Computed values

tetragonal CuGa3As2Te2 in No. 115 by BEEF-vdW => formation energy from the elements -0.30 eV/atom
inverse Heusler Mn2RuSn, -1.5% isotropic strain within the (111) plane by SevenNet-l3i5 (machine-learned potential) (remark: without LO-TO splitting) => highest optical phonon frequency at Γ 218 cm^-1